Formula  Space group  Theory  Result
Ba₄AuI₂Cl  P2/m, #10  r²SCAN+rVV10  barium 5d density of states at the Fermi energy per eV per barium atom 1.09; gold 5d density of states at the Fermi energy per eV per gold atom 0.048; iodine 5p density of states at the Fermi energy per eV per iodine atom 0.088; chlorine 3p density of states at the Fermi energy per eV per chlorine atom 0.045
NiPu₂ZrS₅  Cmc2₁, #36  r²SCAN  nickel 3d density of states at the Fermi energy per eV per nickel atom 0.22; plutonium 6d density of states at the Fermi energy per eV per plutonium atom 0.027; plutonium 5f density of states at the Fermi energy per eV per plutonium atom 0.16; zirconium 4d density of states at the Fermi energy per eV per zirconium atom 0.055; sulfur 3p density of states at the Fermi energy per eV per sulfur atom 0.033
Ba5Al  P4/mmm  r²SCAN  barium 5d density of states at the Fermi energy per eV per barium atom 0.37; aluminum 3p density of states at the Fermi energy per eV per aluminum atom 0.66
Ag₂NiNpO₆  R3̄, #148  r²SCAN+U  silver 4d density of states at the Fermi energy per eV per silver atom 0.61; nickel 3d density of states at the Fermi energy per eV per nickel atom 0.19; neptunium 6d density of states at the Fermi energy per eV per neptunium atom 0.015; neptunium 5f density of states at the Fermi energy per eV per neptunium atom 0.23; oxygen 2p density of states at the Fermi energy per eV per oxygen atom 0.45
NiAuSn₆  R3̄, #148  r²SCAN  nickel 3d density of states at the Fermi energy per eV per nickel atom 0.33; gold 5d density of states at the Fermi energy per eV per gold atom 0.067; tin 5s density of states at the Fermi energy per eV per tin atom 0.069; tin 5p density of states at the Fermi energy per eV per tin atom 0.40
USbS  P4/nmm, #129  r²SCAN  uranium 6d density of states at the Fermi energy per eV per uranium atom 0.099; uranium 5f density of states at the Fermi energy per eV per uranium atom 1.08; antimony 5s density of states at the Fermi energy per eV per antimony atom 0.042; antimony 5p density of states at the Fermi energy per eV per antimony atom 0.22; sulfur 3p density of states at the Fermi energy per eV per sulfur atom 0.036
MnPd₃Au₂  Cmmm, #65  r²SCAN  manganese 3d density of states at the Fermi energy per eV per manganese atom 0.099; palladium 4d density of states at the Fermi energy per eV per palladium atom 0.17; gold 5d density of states at the Fermi energy per eV per gold atom 0.12
Ta₂GaB  P6₃/mmc, #194  r²SCAN  tantalum 5d density of states at the Fermi energy per eV per tantalum atom 0.34; gallium 4s density of states at the Fermi energy per eV per gallium atom 0.006; gallium 4p density of states at the Fermi energy per eV per gallium atom 0.11; boron 2p density of states at the Fermi energy per eV per boron atom 0.023
Fe₄Rh₅Cu  P4/mmm, #123  r²SCAN  iron 3d density of states at the Fermi energy per eV per iron atom 0.48; rhodium 4d density of states at the Fermi energy per eV per rhodium atom 0.20; copper 3d density of states at the Fermi energy per eV per copper atom 0.18
SrBi2F11  Ibam  r²SCAN  strontium 4d density of states at the Fermi energy per eV per strontium atom 0.066; bismuth 6s density of states at the Fermi energy per eV per bismuth atom 0.54; bismuth 6p density of states at the Fermi energy per eV per bismuth atom 0.045; fluorine 2p density of states at the Fermi energy per eV per fluorine atom 0.17
La₄Pd₂Au₅  P2/m, #10  r²SCAN  lanthanum 5d density of states at the Fermi energy per eV per lanthanum atom 1.02; lanthanum 4f density of states at the Fermi energy per eV per lanthanum atom 0.11; palladium 4d density of states at the Fermi energy per eV per palladium atom 0.14; gold 5d density of states at the Fermi energy per eV per gold atom 0.059
RbTl₂CuBr₅  I4cm, #108  r²SCAN+U+rVV10  thallium 6s density of states at the Fermi energy per eV per thallium atom 0.29; thallium 6p density of states at the Fermi energy per eV per thallium atom 0.031; copper 3d density of states at the Fermi energy per eV per copper atom 0.58; bromine 4p density of states at the Fermi energy per eV per bromine atom 0.38